Simulation summary

formula  symmetry  functional  result
tetragonal CaBe₂N₂  No. 140  r2SCAN, averaged at 300 K  mean hole mass 2.45 mₑ
trigonal Sc₂SF₂  No. 164  GGA-PBEsol  net magnetic moment 0.00 μB/atom
CaMg5Sb2As2  P-3m1  r2SCAN+rVV10  density-of-states mass of the electrons 1.58 mₑ; electron mass in the lightest direction 0.28 mₑ; electron mass in the heaviest direction 1.12 mₑ; electrons' distance to the next band at their edge 0.68 eV; density-of-states mass of the holes 1.66 mₑ; hole mass in the lightest direction 0.43 mₑ
ZnH2  I-42d  r²SCAN  density 3.12 g/cm³; energy above competing phases 65 meV/atom; cohesive energy 1.98 eV/atom